First-principles data

rev-vdW-DF2 gives the band of the O-H stretch of hydrogen-bonded OH bonded to Si (the 3rd highest in wavenumber of 3 such; one mode per cell) at the reacting site after the step O-H* + Si(nPr)(OMe)3 → O-Si(OMe)3* + C3H8 on α-cristobalite SiO2(101) surface with 4.9 single silanol groups per nm² (lateral cell size 1.6 nm²) (remark: the product may have lower forms) a mean length of the bonds involved in the stretch of 0.996 angstrom.
rev-vdW-DF2 predicts that the band of the symmetric C-H stretch of CH3 bonded to N (mixed with the symmetric C-H stretch of CH2 bonded to N and Ru; one mode per cell) at the reacting site after the step NMe2* → MeN=CH2* + H* (earlier: NMe2 is adsorbed alone) on Ru(0001) with no preadsorbed species (lateral cell size 1.0 nm²) (remark: the product may have lower forms) has a mean length of the bonds involved in the stretch of 1.107 angstrom.